First-principles data

Within BLYP, the V_Mg^{0} defect in MgSiO3 (C2/m) (30-atom cell, μi = μi(pure element)) (remark: doubtful: it includes the strain energy of another functional's geometry) is found to have an E_form of 7.65 eV. Within PBE+D3(BJ), a two-dimensional (2D) nanosheet of Bi2Sb2STe5 (Pm) (N = 3 layers) (remark: doubtful) is found to have an ionisation energy of 5.21 eV. Within LDA, a two-dimensional (2D) nanosheet of SnTaZrS6 (Cm) (1L) is found to have a DOS near EF (about ±0.2 eV) of 0.245 states/eV per atom. A (110)-oriented surface of Cs2SiF6 (Fm-3m) (6.3 Å slab) was studied in HSE06@PBE, where its computed direct band gap equals 8.536 eV. PtNi2Cu2Al5 (P3m1) was studied in PBE, where its DOS near EF (about ±0.2 eV) equals 0.316 states/eV per atom. GaYO3 (R3c) was studied in LDA (remark: doubtful: it includes the strain energy of another functional's geometry), where its enthalpy of mixing ΔH_mix from the R-3c end members Y2O3 and Ga2O3 equals -3.963 meV atom⁻¹. Mg3AsSb (Pmm2) was studied in PBEsol, where its computed energy band gap equals 0.40 eV. Within PBE, a (010)-oriented surface of KHS (P21/m) (9.7 Å slab) is found to have an electron affinity χ of 1.76 eV.